compound, space group, method, average volume per atom [Å^3/atom]
MoWTaTi, #47, vdW-DF2, 17